Computed values

1. CdSnZn$_2$Te$_4$ (space group I-4): r²SCAN average volume per atom 34 Å^3/atom
2. MgZn3Ga2P2N8 (space group P1): PBEsol average volume per atom 11 Å^3/atom